Computed values

* Cs<sub>2</sub>TiBr<sub>4</sub> (No. 139): r²SCAN+U+rVV10 heat of formation -1.8 eV per atom